Crystal, Space group, System, Theory, Remark, Result
a Ga dangling bond (backed by three N) with added NH2 near the interface of SiO2 on the polar faces of Al0.25Ga0.75N, -, "0.6 Å into the Al0.25Ga0.75N from interface 1, the metal face, (0001), of Al0.25Ga0.75N against SiO2", DFT-r2SCAN, "one site in one model; the site was built around H, so may be tight; a lower structure may be missing; the passivant also bonds to other atoms; its depth differs with its charge; not checked against measurements", "energy released on binding a free NH2 radical (positive if bound), charge 0 throughout 3.84 eV; binding energy (positive if bound) relative to a free NH2 radical, Fermi level at the VBM of Al0.25Ga0.75N 1.56 eV; NH2-radical binding energy, positive if bound, Fermi level at the gap center of Al0.25Ga0.75N 2.91 eV; Eb(NH2) relative to the isolated NH2 radical, Eb > 0 if bound, EF = EC of Al0.25Ga0.75N 3.84 eV"
cubic InP, F-43m, "Ta substituting for In, most stable configuration of each charge state", DFT-HSE06, -, "charge-state +1 relaxation volume, Fermi level pinned to the valence band edge -3.0 Å³; relaxation volume ΔV_rel of the +1 charge state, Fermi energy at the conduction band edge 11.2 Å³; minimum dE_f/dε over defect orientations for biaxial tensile strain in the (001) plane, q = +1, EF at the VBM 5 meV/%; biaxial strain coefficient of the defect formation energy ((001) plane, tensile positive), highest value over all orientations, charge state +1, Fermi energy at the valence-band edge 27 meV/%; lowest slope of formation energy vs. tensile strain among defect orientations, uniaxial stress along [110], charge +1, Fermi level at the valence band maximum 2 meV/%; max. dE_f/dε over orientations (uniaxial stress ∥ [110], tensile ε > 0, q = +1, EF = E_VBM) 13 meV/%"
Si2 Zr1, Cmcm, "Ca solute, chemical potentials bounded by the elemental phases or spontaneous vacancy formation, competing compounds not considered", RPBE on r²SCAN geometries, the same calculation in r2SCAN missed its lab check, "equilibrium Ea for Si-vacancy-assisted diffusion from the ground-state site, Zr-rich 0.69 eV; equilibrium activation energy Q for diffusion via Si vacancies in the Si-rich limit, measured from its lowest-energy site 3.77 eV"
Si-N cleavage reaction in silicon nitride wet etching by aqueous H2PO4⁻ (model cluster Si(NH2)(OH)2-NH2), -, "3 added explicit waters, c(etchant) = 1 mol/L, associative path instead of the lowest path located", LC-ωPBE-D3(BJ)/SMD//B3LYP-D4, this method missed its lab check; ωB97M-V's Si-N barriers are far below those from measured etch rates, "ΔG‡(25 °C, largest rise from reactants or any earlier minimum) 27.7 kJ mol⁻¹"